First-principles data

A neutral Ba vacancy (VBa) in Ba₂CdSe₂F₂ [P4̄m2, no. 115] (supercell size: 28 atoms) was studied in r2SCAN+D3(BJ), where its calculated E_LUMO − E_HOMO equals 0.000 eV.
A neutral Si-on-Ge antisite (SiGe) (site 1 of 3) in ordered Ge₀.₇₅Si₀.₂₅ [P2₁/m, no. 11] (biaxially strained by +2% in the (001) plane ({10-10} in parent hexagonal indices), supercell of 32 atoms) was studied in DFT (r2SCAN), where its calculated E_LUMO − E_HOMO equals 0.130 eV.
Within GFN1-xTB (tight binding), S substituting for P in B2NP [Pmc21] (1 in 16) is found to have a calculated E_LUMO − E_HOMO of 0.000 eV.
Within MS0, Te substituting for As in chalcopyrite CdGeAs2 [I-42d] (1 in 16) is found to have a calculated E_LUMO − E_HOMO of 0.000 eV.
A Ge-on-Bi substitution (GeBi) in Sr₃Bi₂Se₆ [R3̄m, no. 166] (sublattice concentration 1/6) was studied in HSE06+D3(BJ), where its calculated E_LUMO − E_HOMO equals 0.701 eV, its net μ_spin per cell equals 1 μ_B and its maximum atom-resolved spin moment equals 0.219 μ_B.
A neutral S-on-Te antisite in Cd2HgS2Te [Imm2] (30-atom cell) was studied in BLYP, where its calculated E_LUMO − E_HOMO equals 0.099 eV.
A Cd-on-Na substitution (CdNa) (6-fold site) in Na₂AuSn₃ [P6₃/mmc, no. 194] (sublattice concentration 1/8) was studied in r2SCAN+rVV10, where its calculated E_LUMO − E_HOMO equals 0.000 eV.
A Cl-on-Te substitution (ClTe) (site 1 of 3) in ordered GaTe₀.₃₇₅Se₀.₆₂₅ [Pm, no. 6] (sublattice concentration 1/6) was studied in HSE06+D3(BJ), where its calculated E_LUMO − E_HOMO equals 0.000 eV.
Sb substituting for N (site 2 of 2) in In2NP [Pmm2] (1 in 6) was studied in DFT-PBEsol, where its calculated E_LUMO − E_HOMO equals 0.000 eV.
A neutral Ga-on-P antisite (GaP) (site 3 of 6) in In₂Ga₂P₃As [Pm, no. 6] (supercell size: 32 atoms) was studied in TM, where its calculated E_LUMO − E_HOMO equals 0.000 eV.
Within DFT-PBEsol, a Cl-on-O substitution (ClO) in Na₂LaO₆I [R3̄, no. 148] (sublattice concentration 1/18) is found to have a calculated E_LUMO − E_HOMO of 0.209 eV.
Within DFT (r2SCAN), a Zn-on-In substitution (ZnIn) (next to 3 As and 1 P) in In₄Ga₃P₃As₄ [Cm, no. 8] (sublattice concentration 1/12) is found to have a calculated E_LUMO − E_HOMO of 0.000 eV.
Within vdW-DF2, Mn₂CoAl [F4̄3m, no. 216] (remark: doubtful: the moment doesn't fit the electron count, so bands are partly filled on this k-mesh) is found to have a calculated E_LUMO − E_HOMO of 0.000 eV.
A neutral P vacancy (VP) in CoPS [Pmn2₁, no. 31] (supercell size: 24 atoms) was studied in DFT (r2SCAN), where its calculated E_LUMO − E_HOMO equals 0.000 eV.
Within vdW-DF-C09, Sb substituting for Te in Y2Se2Te [Immm] (1 in 7) is found to have a calculated E_LUMO − E_HOMO of 0.405 eV.
A neutral Ge vacancy (VGe) (site 5 of 11) in ordered Ge₂.₇₅Si₀.₂₅C [Pm, no. 6] (supercell size: 48 atoms) was studied in DFT-PBEsol, where its calculated E_LUMO − E_HOMO equals 0.000 eV.